Task: estimate the PBEsol result for cubic double perovskite Ba$_2$CaMoO$_6$.
Answer: formation energy -2.75 eV per atom

Task: estimate the PBE result for ordered In$_{0.5}$Al$_{0.5}$P (R3m) (remark: doubtful: it includes the strain energy of another functional's geometry).
Answer: formation energy -0.40 eV per atom